First-principles data

Calculations on ScInGaN3 in P3m1 with DFT-PBEsol yield a calculated smallest direct gap of 1.786 eV.